First-principles data

ZnMgSe$_2$ (R3m, no. 160), zinc-on-selenium antisite defect (Zn$_{\mathrm{Se}}$), 3a position with (x, y, z) = (0, 0, 0.13)
functional: r²SCAN+rVV10 with HSE06 band edges
zero-phonon energy for electron capture at a centre of charge +2: 1.43 eV
E$_{rel}$ (e⁻ capture at q = +2): 0.83 eV
mean phonon energy ħω for electron capture at q = +2: 14 meV
lower-bound estimate of the Huang–Rhys parameter S for electron trapping in charge state +2: 59.5
classical activation energy for non-radiative electron capture by a centre of charge +2: 0.11 eV
emission peak energy for radiative electron capture in charge state +2: 0.60 eV

CuY$_3$GeSe$_7$ (P6$_3$, no. 173), zirconium on the yttrium site (Zr$_{\mathrm{Y}}$)
functional: r²SCAN with HSE06 band edges
zero-phonon line for hole capture in charge state 0: 1.65 eV
structural relaxation energy after a defect of charge 0 captures a hole: 0.24 eV
average vibrational quantum for hole capture by a center of charge 0: 19 meV
lower bound on the Huang–Rhys factor S for hole capture in charge state 0: 12.3
classical barrier ΔE$_b$ for non-radiative hole capture in the 0 charge state: 2.10 eV
emission maximum assuming radiative hole capture by a center of charge 0: 1.41 eV

Cu$_2$SiS$_3$ (Cmc2$_1$, no. 36), silicon-on-sulfur antisite defect (Si$_{\mathrm{S}}$), 4a position with (x, y, z) = (0, 0.34, 0.84)
functional: HSE06
remark: further charges may be stable
zero-phonon energy for electron capture at a centre of charge 0: 1.64 eV
E$_{rel}$ (e⁻ capture at q = 0): 0.16 eV
mean phonon energy ħω for electron capture at q = 0: 46 meV
lower-bound estimate of the Huang–Rhys parameter S for electron trapping in charge state 0: 3.6
classical activation energy for non-radiative electron capture by a centre of charge 0: 3.31 eV
emission peak energy for radiative electron capture in charge state 0: 1.48 eV

MgCd4S5 (I-4), Li on Cd's site
functional: r²SCAN+rVV10 with HSE06 band edges
zero-phonon energy for electron capture at a centre of charge 0: 2.10 eV
E$_{rel}$ (e⁻ capture at q = 0): 0.59 eV
mean phonon energy ħω for electron capture at q = 0: 22 meV
lower-bound estimate of the Huang–Rhys parameter S for electron trapping in charge state 0: 26.9
classical activation energy for non-radiative electron capture by a centre of charge 0: 0.95 eV
emission peak energy for radiative electron capture in charge state 0: 1.50 eV